compound	symmetry	case	theory	remark	result
silver	-	(001)-oriented film, thickness ~10 Å, Au replacing the outermost Ag atoms	DFT-LDA	-	near-Fermi-level density of states (DOS, window half-width ≈ 0.2 eV) 0.285 states/eV per atom
Sr2HfSnO6	I4/m	(100) surface, 5.8 Å film	GGA-PBE	-	electron affinity 2.50 eV
Pt2GeSi	Pmc21	(110) surface, 9.3 Å film	r²SCAN	doubtful: it includes the strain energy of another functional's geometry	surface energy per unit area 0.96 J/m²
monoclinic Co₂GeSi	P2₁	Va_Si⁰ defect (next to 7 Co, 5 Ge and 1 Si), supercell size: 32 atoms, reference: pure elements	GGA-PBE	doubtful: it includes the strain energy of another functional's geometry	E_form 2.06 eV